Crystal, Symmetry, Case, Theory, Result
Cd3Al2Ge3O12, Ia-3d, -, r²SCAN, V/N 11.1 Å³/atom
orthorhombic ScPdP, "Pnma, #62", (210) slab, r²SCAN, surface formation energy 1.14 J/m2